* CaMgO4 (space group P-1), P-1 order with 58% unlike pairs: PBEsol volume 11.1 Å³/atom
* RhGeS (space group P2_1/c): PET-MAD-S 1.6 (machine-learned potential) volume 16.6 Å³/atom
* Ti3TaTl2C2 (space group P3m1): HSE06 volume 15.1 Å³/atom
* HfCrAl6 (space group P4/mmm): PBEsol volume 15.5 Å³/atom